{"compound": "SnY2Se5", "space_group": "C2/m", "method": "r2SCAN+rVV10", "ρ [g cm⁻³]": 4.94, "E_hull (compound itself excluded from the hull) [meV per atom]": 79, "cohesive energy Ec [eV per atom]": 4.66}
{"compound": "BaHgSe2", "space_group": "Amm2", "method": "r2SCAN+rVV10", "ρ [g cm⁻³]": 6.63, "E_hull (compound itself excluded from the hull) [meV per atom]": -12, "cohesive energy Ec [eV per atom]": 3.45}
{"compound": "zinc-blende gallium antimonide", "space_group": "F-43m", "method": "DFT-r2SCAN", "ρ [g cm⁻³]": 5.52, "E_hull (compound itself excluded from the hull) [meV per atom]": -235, "cohesive energy Ec [eV per atom]": 2.93, "expt.": "density = 5.61 g/cm³ (300 K), cohesive energy = 580 kJ/mol (zinc blende)"}
{"compound": "CsI", "space_group": "F-43m", "method": "DFT-PBE", "ρ [g cm⁻³]": 2.58, "E_hull (compound itself excluded from the hull) [meV per atom]": 89, "cohesive energy Ec [eV per atom]": 2.50, "expt.": "CsI (Pm-3m): density = 4.525 g/cm³ (single crystal, 298 K), cohesive energy = 534 kJ/mol (heats of formation)"}
{"compound": "MnPdH2", "space_group": "P4/mmm", "method": "DFT-r2SCAN", "ρ [g cm⁻³]": 7.88, "cohesive energy Ec [eV per atom]": 3.08, "N(EF) [per eV per atom]": 0.302}
{"compound": "Li4PrZnSb3", "space_group": "R3m", "method": "DFT-r2SCAN", "ρ [g cm⁻³]": 4.83, "E_hull (compound itself excluded from the hull) [meV per atom]": 26}
{"compound": "PdNi", "space_group": "P4/mmm", "method": "DFT-r2SCAN", "ρ [g cm⁻³]": 10.69, "E_hull (compound itself excluded from the hull) [meV per atom]": 43, "cohesive energy Ec [eV per atom]": 4.35, "N(EF) [per eV per atom]": 1.22}
{"compound": "CaNi4Sn2", "space_group": "I4/mcm", "method": "DFT-r2SCAN", "ρ [g cm⁻³]": 7.48, "E_hull (compound itself excluded from the hull) [meV per atom]": -25, "cohesive energy Ec [eV per atom]": 4.20, "N(EF) [per eV per atom]": 0.57}
{"compound": "erbium(III) chloride", "space_group": "P63/m", "method": "DFT-r2SCAN", "ρ [g cm⁻³]": 4.47, "E_hull (compound itself excluded from the hull) [meV per atom]": 46, "expt.": "ErCl3 (C2/m): density = 3.77 g/cm³"}
{"compound": "AsCl8B", "space_group": "P-42m", "method": "r2SCAN+D4", "ρ [g cm⁻³]": 2.21, "E_hull (compound itself excluded from the hull) [meV per atom]": 18}
{"compound": "BeWB2", "space_group": "Cmcm", "method": "DFT-r2SCAN", "ρ [g cm⁻³]": 10.52, "E_hull (compound itself excluded from the hull) [meV per atom]": 185, "cohesive energy Ec [eV per atom]": 6.14, "N(EF) [per eV per atom]": 0.31}
{"compound": "In2CaP2", "space_group": "R-3m", "method": "DFT-r2SCAN", "ρ [g cm⁻³]": 4.43, "E_hull (compound itself excluded from the hull) [meV per atom]": -65, "cohesive energy Ec [eV per atom]": 3.51}
{"compound": "CsFr2Te2", "space_group": "R-3m", "method": "DFT-r2SCAN", "ρ [g cm⁻³]": 5.05, "E_hull (compound itself excluded from the hull) [meV per atom]": 22}
{"compound": "CuLa2NSe2", "space_group": "Ibam", "method": "DFT-PBE", "ρ [g cm⁻³]": 5.77, "E_hull (compound itself excluded from the hull) [meV per atom]": 106, "cohesive energy Ec [eV per atom]": 5.15}
{"compound": "SnInTi4N2", "space_group": "P-6m2", "method": "DFT-r2SCAN", "ρ [g cm⁻³]": 6.58, "E_hull (compound itself excluded from the hull) [meV per atom]": 9, "cohesive energy Ec [eV per atom]": 5.43, "N(EF) [per eV per atom]": 0.58}
{"compound": "Fe2CuKO4", "space_group": "C2/m", "method": "DFT-r2SCAN", "ρ [g cm⁻³]": 3.63, "cohesive energy Ec [eV per atom]": 4.67}
{"compound": "Hg3Au2S4", "space_group": "Pban", "method": "DFT-r2SCAN", "ρ [g cm⁻³]": 8.21, "cohesive energy Ec [eV per atom]": 2.39}
{"compound": "beryllium aluminum oxide", "space_group": "Fd-3m", "method": "DFT-r2SCAN", "ρ [g cm⁻³]": 3.71, "E_hull (compound itself excluded from the hull) [meV per atom]": 50, "expt.": "BeAl2O4 (chrysoberyl, Pnma): density = 3.73 g/cm³"}
{"compound": "MnKCsSe4", "space_group": "Cc", "method": "DFT-r2SCAN", "ρ [g cm⁻³]": 3.73, "cohesive energy Ec [eV per atom]": 3.05}
{"compound": "Ga2AuLa", "space_group": "Cmcm", "method": "r2SCAN+rVV10", "ρ [g cm⁻³]": 9.07, "E_hull (compound itself excluded from the hull) [meV per atom]": 11, "cohesive energy Ec [eV per atom]": 4.31, "N(EF) [per eV per atom]": 0.46}
{"compound": "InDy3C", "space_group": "Pm-3m", "method": "r2SCAN+rVV10", "ρ [g cm⁻³]": 8.73, "N(EF) [per eV per atom]": 0.08}
{"compound": "Li2PbO2", "space_group": "C2/m", "method": "DFT-r2SCAN", "ρ [g cm⁻³]": 5.94, "E_hull (compound itself excluded from the hull) [meV per atom]": 78, "cohesive energy Ec [eV per atom]": 3.94}
{"compound": "Rb2LuBr4Cl", "space_group": "Cmcm", "method": "DFT-PBE", "ρ [g cm⁻³]": 3.63, "E_hull (compound itself excluded from the hull) [meV per atom]": -4, "cohesive energy Ec [eV per atom]": 3.49}
{"compound": "PbCdOCl2", "space_group": "C2/m", "method": "DFT-r2SCAN", "ρ [g cm⁻³]": 6.07, "E_hull (compound itself excluded from the hull) [meV per atom]": 2, "cohesive energy Ec [eV per atom]": 3.25}
{"compound": "KUOsO6", "space_group": "F-43m", "method": "r2SCAN+U", "ρ [g cm⁻³]": 7.18, "E_hull (compound itself excluded from the hull) [meV per atom]": 71}
{"compound": "WNbCr2O8", "space_group": "C2", "method": "DFT-r2SCAN", "ρ [g cm⁻³]": 6.58, "cohesive energy Ec [eV per atom]": 6.17}
{"compound": "potassium nickel trichloride", "space_group": "R-3c", "method": "r2SCAN+U+rVV10", "ρ [g cm⁻³]": 3.09, "E_hull (compound itself excluded from the hull) [meV per atom]": 34}
{"compound": "RbSbS2", "space_group": "P-1", "method": "DFT-PBE", "ρ [g cm⁻³]": 3.50, "E_hull (compound itself excluded from the hull) [meV per atom]": 15, "cohesive energy Ec [eV per atom]": 3.13}
{"compound": "CoFeMnAs", "space_group": "Cmcm", "method": "DFT-r2SCAN", "ρ [g cm⁻³]": 7.49, "cohesive energy Ec [eV per atom]": 4.07, "N(EF) [per eV per atom]": 0.433}
{"compound": "KNiF5", "space_group": "C2/c", "method": "DFT-r2SCAN", "ρ [g cm⁻³]": 3.38, "E_hull (compound itself excluded from the hull) [meV per atom]": 60, "cohesive energy Ec [eV per atom]": 3.55}
{"compound": "Ga5Au3La2", "space_group": "P4mm", "method": "DFT-r2SCAN", "ρ [g cm⁻³]": 9.78, "cohesive energy Ec [eV per atom]": 3.95, "N(EF) [per eV per atom]": 0.36}
{"compound": "(C2H10N2)(Br2)Br2", "space_group": "C2/c", "method": "r2SCAN+rVV10", "ρ [g cm⁻³]": 2.75, "E_hull (compound itself excluded from the hull) [meV per atom]": 81, "cohesive energy Ec [eV per atom]": 3.39}